compound	space group	system	method	remark	result
the aqueous cleavage of the Si-N bond of SiF3-N(SiH3)2 (a cluster model of silicon nitride) by H2F3⁻	-	3 further explicit waters, etchant at 1 mol/L, associative path	B3LYP-D4/C-PCM	this method missed its lab check; ωB97M-V's Si-N barriers are far below those from measured etch rates	Gibbs free energy increase at 25 °C between the two points that define the ωB97M-V barrier 39.3 kJ mol⁻¹
amorphous HfO$_2$ with 6.7×10¹⁴ OH/cm²	-	reaction O-H* + HfCp2Me2 → O-Hf(C5H5)Me2* + CpH (HfCp2Me2 = bis(cyclopentadienyl)dimethylhafnium) at a full inhibitor layer of acetylacetone (enol) (bound by Hacac + OH* → C5H7O2* + H2O; 3.3 per nm²), less one molecule per cell,, 1.19 nm² periodic slab, gas held at 10 Pa	transition-state theory on r2SCAN+rVV10	not checked against measurements; from a constrained structure, not a true saddle; one patch of a glass that a learned potential made; the final products' energy is unknown; with estimated vibrations	log10 of the net rate per site in s⁻¹ at 150 °C, for this reaction in the absence of competing ones -45.2; log10 of the net rate per site in s⁻¹ at 250 °C, for this reaction in the absence of competing ones -37.1; log10 of the net rate per site in s⁻¹ at 350 °C, for this reaction in the absence of competing ones -31.5
gaseous SiMe3(NHSiMe3)	-	name: hexamethyldisilazane (HMDS)	ωB97M-V//ωB97X-D3(BJ)	-	energy of the optimised cation relative to the vertically ionised molecule -0.46 eV
alpha-cristobalite SiO$_2$ (101) surface carrying 4.9 × 10¹⁴ single silanols/cm²	-	band of the bend of OH bonded to Si (2 modes per cell) at the reacting site after the step O-H* + Si(nPr)Cl3 → O-Si(nPr)Cl2* + HCl, supercell cross-section 1.6 nm²	r2SCAN+rVV10	such values missed their lab check in r2SCAN+rVV10; the product may have lower forms; less sure, as it couples to atoms that were held	harmonic wave number of the lowest-energy mode in the band 843 cm⁻¹; upper end of the band's harmonic frequency range 860 cm⁻¹
amorphous In-Ga-O with In:Ga = 1:2	-	In atom (neighbours O at 2.12, 2.16, 2.17, 2.20, 2.21 and 2.23 Å; nearest metal Ga at 2.91 Å; 4.23 Å from the defect) at an O vacancy (charge +1; the missing O was bonded to 1 In and 2 Ga; nearest metals Ga at 1.8 Å, Ga at 2.0 Å, In at 2.3 Å, In at 3.3 Å and Ga at 3.5 Å)	LAK on r2SCAN geometries	a learned potential made the glass; it may ionize in a larger cell; this form is never the stable one in HSE06	s-orbital spin population in the atom's PAW sphere 0.004 electrons; p-projected spin density integrated over the atomic PAW sphere 0.001 electrons; on-site d spin population (PAW sphere) 0.001 electrons
reaction Ru(C6H6)(chd)* + O* → Ru(chd)* + cyclo[CH(O)CHCHCHCHCH]* on Ru(10-15)	-	chd: 1,3-cyclohexadiene	harmonic transition-state theory on RPBE//rev-vdW-DF2	an earlier saddle may be higher	200 °C forward rate constant per site at unit coverages, log10(k/s⁻¹) -9.9; 300 °C forward rate constant per site at unit coverages, log10(k/s⁻¹) -5.8; 400 °C forward rate constant per site at unit coverages, log10(k/s⁻¹) -3.0; 300 °C reverse rate constant per site at unit coverages, log10(k/s⁻¹) -10.9
ruthenium monosilicide (RuSi)	Pm$\bar{3}$m	freestanding [100]-oriented nanowire, 0.93 nm in diameter,, 16 atoms per unit cell, composition Ru$_8$Si$_8$, T = 300 K, transport along the wire axis	PBEsol + non-self-consistent spin-orbit coupling on rescaled r2SCAN geometries	not checked against measurements; functionals differ widely on its moments; its moments gain little, and may vanish with more k-points	Sharvin conductance at a Fermi-level offset of -0.2 eV 7.82 G₀; Sharvin conductance at a Fermi-level offset of -0.1 eV 8.06 G₀; Sharvin conductance at a Fermi-level offset of +0.1 eV 5.63 G₀; Sharvin conductance at a Fermi-level offset of +0.2 eV 6.10 G₀
clean tungsten (110) surface	-	reaction Hf(NMe2)4 → C8H23HfN4* + H* (by C-H scission; Hf(NMe2)4 = tetrakis(dimethylamido)hafnium) at a full inhibitor layer of butylphosphonic acid (bound by BuPO3H2 → PC4H10O3* + ½ H2; 5.4 per nm²), 1.48 nm² periodic slab, gas held at 10 Pa	transition-state theory on rev-vdW-DF2//r2SCAN+rVV10	not checked against measurements; a structure isn't fully relaxed; from a constrained structure, not a true saddle; the final products' energy is unknown; with estimated vibrations	log10 of the net rate per site in s⁻¹ at 150 °C, for this reaction in the absence of competing ones -104.2; log10 of the net rate per site in s⁻¹ at 250 °C, for this reaction in the absence of competing ones -85.6; log10 of the net rate per site in s⁻¹ at 350 °C, for this reaction in the absence of competing ones -72.9
addition reaction RuOF$_4$ + BH$_3$ → RuH(BH$_2$O)F$_4$ in the gas phase	-	-	r2SCAN-D4 on a saddle from the learned potential OrbMol-v2	not checked against measurements; DFT didn't confirm this saddle	electronic energy of the transition state for step 1 of 2 on the singlet pathway relative to the separated reactants -11.3 kJ mol⁻¹; electronic energy of the transition state for step 2 of 2 on the singlet pathway relative to the separated reactants -42.1 kJ mol⁻¹
Nb segregated to the coincidence interface between Mo(110) and N-terminated wurtzite AlN(000$\bar{1}$)	-	Γ = 1/0.84 atoms/nm², 6:5 interface supercell, twisted by 19.5°, AlN lattice strained 1.4% and -0.6%	DFT-PBEsol	the same calculation in r2SCAN missed its lab check; an idealized interface, with no sites tried inside the AlN; includes a transfer of charge that parted faces wouldn't have	Rice-Wang strengthening energy per solute atom (positive = strengthening, negative = embrittling), solute remaining on the AlN surface -3.91 eV
gaseous MoHF5⁺	-	doublet, rearranged, cation of: pentafluorohydridomolybdenum	ωB97X-D3(BJ)	-	lowest Hirshfeld spin population among the fluorine atoms 0.01; highest Hirshfeld atomic spin density on any F atom 0.09
scandium trialuminide (Al$_3$Sc)	Pm$\bar{3}$m	isolated 1.18 nm thick (111) slab, 5 atomic layers thick, top surface covered by an ordered oxygen overlayer at 3.5 atoms nm⁻²	RPBE on rescaled r2SCAN geometries	this method missed its lab check on elements' work functions	mean work function φ (upper and lower surfaces) 4.14 eV
gas-phase reaction CoCp(CO)2 + Si(NH2)4 → Co(NH2)(CO)2 + Si(NH2)3(cyclo[CHCHCHCHCH])	-	second reactant: a molecular model of an amino group; surface modeled: silicon nitride	ωB97X-D3(BJ)	-	internuclear separation of the reacting Co–C bond in the first reactant 2.06 angstrom; Mayer bond index for the Co-C bond that reacts in the first reactant 2.08; Hirshfeld charge q_Co in reactant 1 0.00 e; Si–N bond length (reacting bond, second reactant) 1.72 angstrom; BO_Mayer(Si–N) of the reacting bond in reactant 2 1.18; q$_{Hirshfeld}$(Si) in reactant 2 0.46 e
2H-moly disulfide	-	germanium at the sulfur position	r2SCAN+rVV10 with HSE06 band edges	a further charge may be stable	highest thermodynamically stable charge state 0.00 e; lowest thermodynamically stable charge state -2 e
the gas-phase reaction La(iPr)3 → LaH(iPr)2 + propene	-	-	transition-state theory on ωB97M(2)//PBE0-D3(BJ)	not checked against measurements; the saddle lies below the separated products	log10 of the high-pressure-limit rate constant in s⁻¹ at 200 °C 5.8; log10 of the high-pressure-limit rate constant in s⁻¹ at 300 °C 7.1; log10 of the high-pressure-limit rate constant in s⁻¹ at 400 °C 8.1
Pca2₁ HfO$_2$ with 3.12% Mg on cation sites, compensated by vacancies on 1.56% of O sites	-	+3% biaxial strain relative to the polar phase's (111) plane, lowest-energy orientation for this phase, one Hf$_{31}$MgO$_{63}$ SQS cell	DFT (r2SCAN)	not checked against measurements	min(a$_{pc}$, b$_{pc}$, c$_{pc}$) 5.093 angstrom; intermediate pseudocubic lattice parameter 5.111 angstrom; longest edge of the pseudocubic cell 5.326 angstrom
reaction Co(tmeda)Cl2* → CoCl2* + tmeda* on Co(0001)	-	tmeda: tetramethylethylenediamine	rev-vdW-DF2	this method missed its lab check; a bond is so stretched that an adsorbate may be little more than its pieces; a lower path, on which other bonds change too, may exist; the barrier may be far too high, as the path may not begin at the reactant's lowest pose; it probably has a faster way to split; only an estimate, as no saddle converged	energy barrier for the surface reaction from the adsorbed initial state 1.74 eV
tetragonal (P42/nmc) Hf0.5Zr0.5O2 with Y on 3.12% of the cation sites and H on 1.56% of the anion sites	-	stress-free, one quasi-random Zr16Hf15YO63H cell	r2SCAN+rVV10	-	Bader charge of Y (average) 2.23 e; Bader charge of Hf (average) 2.73 e; Bader charge of Zr (average) 2.70 e; Bader charge of O (average) -1.36 e; Bader charge of H (average) -0.64 e
Mo adatom on freestanding 1T-PtSe$_2$ (monolayer) with an isolated Pt vacancy	-	-	rev-vdW-DF2 on r2SCAN+rVV10 geometries	not checked against measurements; a much deeper state that heals the lattice may be missing; leaving the opening costs more; a lower state that displaces an atom of the sheet isn't counted	through-sheet diffusion barrier from the deepest site 3.03 eV
the reaction SiC* → C* + Si* on Al/Ni-terminated NiAl(110)	-	-	harmonic transition-state theory on r2SCAN+rVV10//rev-vdW-DF2	the same calculation in rev-vdW-DF2 missed its lab check on barriers	base-10 logarithm of the forward reaction rate constant in s⁻¹ at 200 °C 4.4; base-10 logarithm of the forward reaction rate constant in s⁻¹ at 300 °C 5.8; base-10 logarithm of the forward reaction rate constant in s⁻¹ at 400 °C 6.8; 300 °C reverse rate constant per site at unit coverages, log10(k/s⁻¹) 4.8
MgCp2 adsorbed on bare Cu(111)	-	coverage 1.14 per nm², intact	r2SCAN+rVV10	this method missed its lab check; partly dissociated, with a bond stretched by over 18%; at best metastable, as a reacted form is lower in r2SCAN+rVV10	adsorption energy (negative if bound) -0.98 eV
SrIr$_2$B$_2$	Fddd	structure optimized with r2SCAN, axes chosen so that c > b > a	LAK + Boltzmann transport with a constant mean free path	not checked against measurements	orbital contribution to the transverse MR ratio (3-axis avg., B·λ = 100 T·nm) 1.8 %; orbital contribution to the transverse MR ratio (3-axis avg., B·λ = 1000 T·nm) 57 %; three-axis-averaged longitudinal orbital magnetoresistance at Bλ = 100 T·nm 0.79 %; three-axis-averaged longitudinal orbital magnetoresistance at Bλ = 1000 T·nm 13 %
Al substituting for Ir at the coincidence interface of IrAl(110) with Ta-terminated WC-type TaN(0001)	-	one antisite atom per 1.14 nm², matched at 9:16 surface cells, rotated by 5.9°, TaN strained by -0.4% and -4.2%	DFT-PBEsol	the same calculation in r2SCAN missed its lab check; an idealized interface, with no sites tried inside the TaN; the conductor would break within itself first	negative of the Rice–Wang embrittling potency for an antisite atom on the TaN fracture surface -0.05 eV
H at the Mo(001)/TiN(001) coincidence interface	-	Γ = 1/0.79 atoms/nm², 8:9 interface supercell, twisted by 45°, TiN lattice strained -0.7% and -0.7%	RPBE	not checked against measurements; an idealized interface, with no sites tried inside the TiN	lowest segregation energy, referenced to an interstitial site in bulk Mo (negative values favour segregation) -0.69 eV